DFT results

Within r2SCAN+rVV10, a substrate-free film of 3 cation layers cut parallel to (0001) from a wurtzite-type GaN crystal (P63mc) (2×2 cell, with 3 × (F⁻ added on the positive face and H⁺ added on the negative face) per 35 Å² cell) (remark: not checked against measurements; rough, as the bare film leaves this phase) is found to have an adsorption energy ΔE_ads of HF on the bare slab, normalized per pair of surface charges added (negative if stabilizing) of -2.764 eV.
Within r2SCAN meta-GGA, interstitially incorporated Co in amorphous Si₃N₄ (charge 0, mean over cells' lowest sites) (remark: not checked against measurements; a learned potential made the glass; the guest binds to a flaw of the glass in some cells) is found to have a formation energy in the Co-rich limit (bulk Co reference) of 1.30 eV and a solution energy referenced to the isolated Co atom of -3.33 eV.
the C11b MoSi2(110) / 4 atomic planes of hcp Ti(0001) / C11b MoSi2(110) junction (listed from the bottom up, matched at 3:7:3 surface cells, strained by up to 0.6%, each crystal's close-packed rows turned from the last one's by 19° then 19°) was studied in r2SCAN meta-GGA (remark: an idealized interface), where its interlayer spacing (between the Ti and the upper MoSi2) equals 2.30 Å, its shortest Ti–Si distance across the interface between Ti and the upper MoSi₂ equals 2.44 Å and its shortest Ti–Mo distance across the interface between Ti and the upper MoSi₂ equals 2.61 Å.
Within PBE0-D3(BJ)//ωB97X-D3(BJ), the gas-phase dissociative ionization e⁻ + MnMe → Mn⁺ + CH3 + 2 e⁻ (remark: not checked against measurements; a ground state's spin is unsure) is found to have a thermochemical onset at 0 K of 8.67 eV.
The reaction Mo(C6H6)2 → Mo(C6H6)* + C6H6 on model SiOCH: methylated a-SiO₂, 2.8 Si-CH₃ nm⁻², 1.4 OH nm⁻² (1.45 nm² cell) was studied in ωB97M-V//r2SCAN+rVV10 (remark: r2SCAN+rVV10 missed its lab check on barriers; a lower path may exist; a structure isn't fully relaxed; from a constrained structure, not a true saddle; one patch of a glass that a learned potential made; the slab may have a lower form), where its saddle-point energy relative to the isolated reactants equals 0.77 eV.
An N atom (in NH; bonded to H, and to 3 Ru of the surface) of the adsorbed product of the step NH2* → NH* + H* (earlier: NH2 is adsorbed alone) on bare Ru(0001) (coverage 0.99 per nm²) was studied in RPBE ΔSCF on r2SCAN+rVV10 geometries (remark: not checked against measurements; the product may have lower forms), where its EB(N 1s) + Φ(adsorbate-free surface) − EB(N 1s of N bonded to 3 H in gas-phase NH₃) equals -2.95 eV.
L12 TaIr₃ (r2SCAN structure) was studied in r2SCAN + spin-orbit coupling + Boltzmann transport with a constant relaxation time (remark: the same calculation in r2SCAN missed its lab check on Hall coefficients for a constant mean free path), where its ordinary Hall coefficient R0 in the weak-field limit at 295 K (negative for electron-like carriers) equals 3.04 ×10⁻¹⁰ m³/C.
Within RPBE//rev-vdW-DF2, the elementary step CH₃CH* → CH₃* + CH* on the Mo/N termination of β-Mo₂N(001) (remark: not checked against measurements) is found to have an energy of reaction with all species adsorbed separately of -0.54 eV.
Interstitial H next to interstitial N in monoclinic HfO2 (P21/c) (net spin 0 μB at charge 0 and 1 μB at charge -1) was studied in r2SCAN meta-GGA (remark: one charge is never the lowest (negative U); the host also self-traps holes; such barriers missed their lab check, and real ones can be far lower), where its Eb,p (classical, CC diagram, q = -1 before capture) equals 0.05 eV.
Within r2SCAN+rVV10//rev-vdW-DF2, Al(CH₃)₂F(a) → Al(CH₃)F(a) + CH₃(a) on the rhodium (111) surface (remark: this method puts whole depositions too far uphill; the slab's lower magnetic state isn't used) is found to have an energy of reaction with all species adsorbed separately of -0.19 eV.
Within r2SCAN-D4//ωB97X-D3(BJ), gaseous AlCl3 (name: aluminium trichloride) (remark: not checked against measurements) is found to have an electron affinity (vertical) of 0.14 eV, an electron affinity (adiabatic) of 1.47 eV and a VDE of the anion of 2.68 eV.
Within HSE06 hybrid DFT, Ta on Zn's site in ZnInGaO4 (R3m) (ordered model, charge +3) (remark: its small supercell probably lowers the symmetry) is found to have an on-site force constant of Ta along the softest direction of 38.2 eV/Å², a middle eigenvalue of the on-site force-constant matrix of Ta of 50.6 eV/Å² and an on-site spring constant k_max of tantalum in the direction of greatest stiffness of 50.6 eV/Å².
the polar Pca2₁ phase of HfO₂ with 18.8 cat.% Fe and compensating vacancies on 4.69% of O sites (stress-free, one quasi-random Hf26Fe6O61 cell, uniform polarization reversal through the tetragonal structure) was studied in r2SCAN+rVV10 (remark: not checked against measurements; the tetragonal structure is distorted; the reversed state isn't stable), where its ΔE‡ to reach the t phase equals 30.6 meV per formula unit.
the V-on-W substitutional defect in freestanding 1L-WSe₂ (2H, biaxial strain ε = +2%) was studied in r2SCAN+rVV10, where its stable charge state at midgap Fermi level equals -1 e.
N on O's site in HfSiO4 (I41/amd) (charge +3, spin 1, about C1 symmetry, nucleus: N with 1 O at 1.29 Å and 2 Hf at 2.52 to 2.89 Å, part of the defect and with the most spin) was studied in DD-PBE0 on HSE06 geometries (remark: this charge is never the stable one; a lower, rearranged state exists), where its a_iso(¹⁴N) equals 31.0 MHz, its b(¹⁴N) in A∥ = a + 2b equals -22.0 MHz, its quadrupolar coupling constant CQ for nitrogen-14 equals 2.42 MHz and its ∫(ρ↑ − ρ↓) dV over the atom's Voronoi cell equals 1.510 electrons.
the first intermediate in the aqueous cleavage of the Si-O bond of Si(OH)3-OSiH3 (a cluster model of SiO2) by water (helped by H2PO4⁻) (3 further explicit waters, etchant at 1 mol/L, associative path; at this point: adduct) was studied in ωB97M-V/SMD//B3LYP-D4, where its Si-O WBO (bond to leaving group) equals 0.59, its intrinsic atomic orbital partial charge on the central silicon atom equals 1.87 e and its charge of the departing O atom in the intrinsic atomic orbital basis equals -1.04 e.